formula & system & theory & remark & O 1s XPS binding energy shift (initial-state approximation) referenced to the mean of all O sites in the defect-free film [eV] & O 1s binding energy shift in the initial-state approximation, relative to the same atom without the defect [eV] \\
\hline
amorphous multicomponent oxide with In, Ga and Zn cations in a mole ratio of 2:2:1 & O atom (bonded to 2 Ga and 1 Zn; 2.65 Å from the defect) at interstitial H (charge -1; as H on metal; nearest metals Zn at 1.7 Å, Ga at 1.7 Å, Ga at 3.1 Å, Ga at 3.4 Å and Zn at 3.5 Å) & DFT-r2SCAN & not checked against measurements; a learned potential made the glass; usually not the lowest form at this charge; without the cell's charged background, about 0.2 eV higher per unit of positive charge; with the core hole its sign may differ & 0.10 & -0.12 \\